Ba₂SrZr₂SnO₉ [P3m1] | PBE (remark: doubtful) | hole effective mass (harmonic mean over directions) 1.199 m₀
InGa₂N₃ [P6₃mc] | PBE+D3 | hole effective mass (harmonic mean over directions) 0.248 m₀
InSbSe2Te [R3m] | optB88-vdW (remark: doubtful: the gap is so narrow that the bands may be inverted) | hole effective mass (harmonic mean over directions) 0.344 m₀
ZrTiO4 [Pmn21] | r²SCAN (remark: doubtful) | hole effective mass (harmonic mean over directions) 4.359 m₀
GeSiO4 [Pmn21], +2.4% biaxial strain in the (001) plane, other dimensions held | PBEsol | hole effective mass (harmonic mean over directions) 1.343 m₀ | ΔE vs. the undeformed cell 19.19 meV/atom | average of the two in-plane principal stresses (tension taken as positive) 14.27 GPa
MgZnSe₂ [R3m] | GLLB-SC | hole effective mass (harmonic mean over directions) 0.395 m₀
HfZrBr₄Cl₄ [P2] | PBE+D3(BJ) (remark: doubtful) | hole effective mass (harmonic mean over directions) 1.612 m₀
zincblende ZnS [F-43m], -1.2% biaxial strain in the (001) plane | revPBE | hole effective mass (harmonic mean over directions) 0.382 m₀; vs expt.: unstrained ZnS (zincblende, F-43m): hole mass = 0.59 m_e (300 K)
Bi2O2S [I4/mmm] | PBEsol (remark: doubtful) | hole effective mass (harmonic mean over directions) 0.754 m₀
CaSrTi2O6 [Amm2], -1% biaxial strain in the (001) plane | r²SCAN | hole effective mass (harmonic mean over directions) 1.241 m₀ | ΔE vs. the undeformed cell 2.794 meV/atom | average of the two in-plane principal stresses (tension taken as positive) -3.861 GPa
B3 AlAs, +1% biaxial strain in the (001) plane, other dimensions held | PBE | hole effective mass (harmonic mean over directions) 0.215 m₀ | ΔE vs. the undeformed cell 2.128 meV/atom | average of the two in-plane principal stresses (tension taken as positive) 1.465 GPa
Ga₃AlAs₄ [Pmm2], +2% biaxial strain in the (100) plane, other dimensions held | MS2 | hole effective mass (harmonic mean over directions) 0.138 m₀
W2Mo2Se3STe4, sheet, +0.5% biaxial strain in its plane | PBE (remark: doubtful) | hole effective mass (harmonic mean over directions) 3.429 m₀
CsAlBrF₂ [Imm2] | PBE (remark: doubtful) | hole effective mass (harmonic mean over directions) 6.308 m₀
Na2SrSnO4 [P-6m2], +1.6% uniaxial strain along [0001], other dimensions held | GLLB-SC | hole effective mass (harmonic mean over directions) 2.787 m₀
Li5PS4Cl2 [Amm2] | PBEsol | hole effective mass (harmonic mean over directions) 1.360 m₀
Sc₂Ge₂S₅ [P-3m1] | vdW-DF-cx | hole effective mass (harmonic mean over directions) 0.496 m₀
BN [P-6m2], +3% biaxial strain in the (0001) plane | GFN1-xTB (tight binding) (remark: doubtful) | hole effective mass (harmonic mean over directions) 1.986 m₀
In₄TeSeS₂, nanosheet | PBEsol | hole effective mass (harmonic mean over directions) 0.295 m₀
BaMgTe₂O₇ [Ama2], -3% uniaxial strain along [100] | PBE (remark: doubtful) | hole effective mass (harmonic mean over directions) 1.546 m₀
alpha-Ge₃N₄, -2.4% biaxial strain in the (0001) plane, other dimensions held | PBE (remark: doubtful) | hole effective mass (harmonic mean over directions) 1.469 m₀ | ΔE vs. the undeformed cell 19.36 meV/atom
InGa₃TeSe₃ [P3m1] | PBEsol+D3(BJ) | hole effective mass (harmonic mean over directions) 0.118 m₀
YGaN₂ [R-3m] | PBE | hole effective mass (harmonic mean over directions) 0.673 m₀
NaLiBa₂Sb₂ [P-62m] | PBEsol | hole effective mass (harmonic mean over directions) 0.217 m₀